Calculated properties

Crystal; Symmetry; System; Method; Remark; Result; observed
Lu₂NiGa; P4/mmm; -; vdW-DF; -; computed VBM–CBM gap 0.00 eV; -
Sc5Bi4Te; I4/mmm; -; optPBE-vdW; -; density of states N(E) averaged over approximately EF ± 0.4 eV 0.386 states/eV per atom; -
MgYSn2; I-42m; -; r²SCAN; -; "a 8.182 Å; c-axis lattice parameter 11.95 Å"; -
LaCoC; P4₂/mmc; point defect Gd_La, substituted fraction x = 1/8; GGA-PBEsol; -; "density of states N(E) averaged over approximately EF ± 0.4 eV 0.709 states/eV per atom; spin polarization P close to the Fermi level 0.06 %; total magnetization of the cell 7.064 μB; maximum site-projected spin moment 6.913 μB"; -
ZrAu2; I4/mmm; (100) surface, 8.9 Å film; HSE; -; density of states N(E) averaged over approximately EF ± 0.2 eV 0.401 states/eV per atom; -
ScRh4Ga3; R-3m; -; GGA-PBEsol; -; lowest zone-center optical phonon frequency (negative if imaginary) 114.4 1/cm; -
ordered ZnS₀.₂₅Te₀.₁₂₅Se₀.₆₂₅; Pm; -; PBEsol+SOC; -; computed VBM–CBM gap 0.57 eV; -
MgCu2O4; Imma; neutral O vacancy (next to 3 Cu and 1 Mg), 28-atom cell, from the pure elements; GGA-PBEsol; -; formation enthalpy 0.41 eV; -
HgZn4S4Se; Imm2; -; r²SCAN; -; hole eff. mass (directional harmonic avg.) 0.372 m_e; -
stannic sulfide (SnS₂); I4̄2d; -; optB88-vdW; -; computed VBM–CBM gap 1.95 eV; SnS2 (P-3m1): band gap 2.2 eV (298 K, direct)
SnSeTe; Pnma; -; LDA; -; density of states N(E) averaged over approximately EF ± 0.4 eV 0.284 states/eV per atom; -
CaMg2Rh; Pnma; (010) surface, 7.8 Å film; r²SCAN; -; work function 3.24 eV; -
TiZrS4; C2/c; -; HSE06+D3; -; "density ρ 3.487 g cm⁻³; average nearest-neighbor distance 2.441 Å; a 11.80 Å; lattice constant b 7.068 Å; c-axis lattice parameter 6.102 Å; β angle of the conventional unit cell 90.04 degrees"; -
Zn₆S₂SeTe₃; Cm; -; vdW-DF-cx; -; "computed largest energy gap near the Fermi level 0.846 eV; computed ε(lowest unoccupied) − ε(highest occupied) 0.846 eV"; -
(110) HfZr₂Zn₃ surface; P4/mmm; 7.0 Å thick film; r2SCAN+SOC; doubtful: it includes the strain energy of another functional's geometry; specific surface energy 1.86 J m-2; -
TaNi₂Al; -; slab model of the (110) surface, roughly 13 angstroms thick; r²SCAN; -; density of states N(E) averaged over approximately EF ± 0.2 eV 0.603 states/eV per atom; -
Ag2TeS2Se; Cmc21; (010) surface, 12.6 Å film; PET-OMAD-S (machine-learned potential); -; specific surface energy 0.06 J m-2; -
ordered BaMg₀.₅Zn₁.₅Ga₂; P4̄m2; neutral point defect V_Zn (5-fold site), 30-atom host supercell, chemical potentials taken from the elemental phases; LDA; doubtful: it includes the strain energy of another functional's geometry; formation enthalpy 1.18 eV; -
α-tellurium(IV) oxide; -; point defect Cr_Te, substituted fraction x = 1/8; GGA-PBEsol; -; substitution energy E_sub -1.06 eV; -
ordered In₀.₂Ga₀.₈P; R3m; point defect Zn_Ga (site 2 of 4), doped with 25% zinc; revTPSS; -; "computed largest energy gap near the Fermi level 0.985 eV; computed ε(lowest unoccupied) − ε(highest occupied) 0.000 eV"; -
Ta2W2MoS10; Cm; sheet, 2 layers; r2SCAN+D3(BJ); -; density of states N(E) averaged over approximately EF ± 0.2 eV 0.239 states/eV per atom; -
(010) CsNa₂H₂F surface; Immm; 6.9 Å thick film; GGA-PBEsol; -; electron affinity 0.84 eV; -
(100) IrSiTe surface; P2₁/c; 17.3 Å thick film; HSE; -; computed minimum direct band gap 1.205 eV; -
(110) NiFe surface; I4₁/amd; 9.9 Å thick film; GGA-PBEsol; -; magnetization M 1.67 μ_B/atom; -
TaCoNi₂; I4̄m2; -; EAM (force field); -; volume 12.0 Å^3/atom; -
Zr₂CoNiSb₂; I4̄2d; -; MACE-MPA-0 (machine-learned potential); -; "shear modulus (VRH average) 89.91 GPa; polycrystalline Young's modulus (Hill) 228.5 GPa; elastic stiffness constant C11 301.6 GPa; elastic stiffness constant C12 97.08 GPa; elastic stiffness constant C13 98.29 GPa; elastic stiffness constant C33 304.7 GPa"; -
Fe₁₄CoGe; Cmmm; neutral point defect V_Fe (site 1 of 6), 32-atom host supercell, chemical potentials taken from the elemental phases; MACE-MPA-0 (machine-learned potential); -; formation enthalpy 2.31 eV; -
VRh; P4/mmm; W substituting for V, 1 in 16; GGA-PBEsol; -; density of states N(E) averaged over approximately EF ± 0.4 eV 1.044 states/eV per atom; -
Pt₃RhNi₂Al₆; I4mm; -; SevenNet-0 (machine-learned potential); -; volume 13.8 Å^3/atom; -
(001) ordered Mg₀.₅Zn₀.₅SiO₃ surface; C2/c; 9.9 Å thick film; N12; -; E_vac − E_VBM 6.35 eV; -
Ba2NiF6; -; (0001) film, about 9 Å thick (on the ordered crystal's own axes); GGA-PBEsol; -; maximum site-projected spin moment 1.664 μB; -
KNa₂YCl₆; R3̄; -; HSE; -; enthalpy of mixing ΔH_mix from the R3̄ end members K₃YCl₆ and Na₃YCl₆ 5.193 meV per atom; -